{"compound": "Zr2Co", "space_group": "No. 63", "method": "DFT-r2SCAN", "bare intraband plasma frequency ħω_p [eV]": 3.86, "lowest of the three principal unscreened plasma energies [eV]": 3.25, "lowest bulk plasmon energy [eV]": 16.76, "solar absorptance of an opaque sample [%]": 40, "visible light transmittance of a 10 nm film [%]": 17, "hyperbolic bandwidth [eV]": 0.00}
{"compound": "SrAg9Al2", "space_group": "No. 141", "method": "DFT-r2SCAN", "interband part of Im ε(ω) at a photon energy of 3 eV": 2.9, "interband part of Im ε(ω) at a photon energy of 5 eV": 4.5}
{"compound": "LiLaSe2", "space_group": "No. 166", "method": "r²SCAN+rVV10", "electron effective mass for density of states calculations [m_0]": 1.3, "effective DOS Nc (T = 300 K) [per cm³]": 3.6e+19, "CB1–CB2 separation [eV]": 1.23, "mh* [m_0]": 0.97, "hole density-of-states effective mass [m_0]": 2.0, "effective density of states for holes at room temperature [per cm³]": 7.1e+19}
{"compound": "SrLaGaGe", "space_group": "No. 38", "method": "DFT-r2SCAN", "ρ × λ (worst axis) [×10⁻¹⁶ Ω m²]": 73.7}
{"compound": "K3Ca2WO6", "space_group": "No. 12", "method": "r²SCAN+U", "average Bader volume per K atom [Å³]": 17.9, "average Bader volume per Ca atom [Å³]": 11.8, "average Bader volume per W atom [Å³]": 10.2, "average Bader volume per O atom [Å³]": 15.1}
{"compound": "Ni2MnPtO8", "space_group": "No. 10", "method": "r²SCAN+U", "absolute value of eQV_zz/h at the manganese nucleus [MHz]": 25.3, "highest zero-field quadrupole resonance frequency of the Mn nuclei [MHz]": 7.45}
{"compound": "Y3Pt4In2", "space_group": "C2/m", "method": "DFT-r2SCAN", "real part ε1 of the complex permittivity for 633 nm light": -4.4, "imaginary part of the dielectric constant at a wavelength of 633 nm": 12}
{"compound": "Pd12AuBi3", "space_group": "P4/mmm", "method": "DFT-r2SCAN", "remark": "metallic, and in good metals electrons carry most of the heat", "K/G": 3.19, "P-wave velocity VP [km s⁻¹]": 4.00, "transverse acoustic velocity [km s⁻¹]": 1.88, "average speed of sound [km s⁻¹]": 2.12, "Debye temperature θD [K]": 246, "minimum lattice contribution to the thermal conductivity [W/(m K)]": 0.66}
{"compound": "LaYCuSi3", "space_group": "No. 69", "method": "DFT-r2SCAN", "average Bader volume per La atom [Å³]": 21.7, "average Bader volume per Y atom [Å³]": 16.5, "average Bader volume per Cu atom [Å³]": 17.5, "average Bader volume per Si atom [Å³]": 21.7}
{"compound": "Mg2Pd3Ga9", "space_group": "No. 15", "method": "DFT-r2SCAN", "Pd 4d projected DOS at the Fermi level (states/eV per Pd atom)": 0.16, "Ga 4s projected DOS at the Fermi level (states/eV per Ga atom)": 0.092, "Ga 4p projected DOS at the Fermi level (states/eV per Ga atom)": 0.26}
{"compound": "Y2MgSi2", "space_group": "No. 127", "method": "DFT-r2SCAN", "Y-site Vzz [×10²¹ V/m²]": 3.29, "asymmetry parameter η of the Y EFG tensor": 0.97, "Mg-site Vzz [×10²¹ V/m²]": -0.30, "asymmetry parameter η of the Mg EFG tensor": 0.00, "absolute value of eQV_zz/h at the magnesium nucleus [MHz]": 1.44, "highest zero-field quadrupole resonance frequency of the Mg nuclei [MHz]": 0.433}
{"compound": "ZrPd2Si2", "space_group": "No. 36", "method": "DFT-r2SCAN", "elastic stiffness C11 [GPa]": 235, "elastic stiffness C12 [GPa]": 134, "elastic stiffness C13 [GPa]": 128, "elastic stiffness C22 [GPa]": 248, "elastic stiffness C23 [GPa]": 136, "elastic stiffness C33 [GPa]": 263}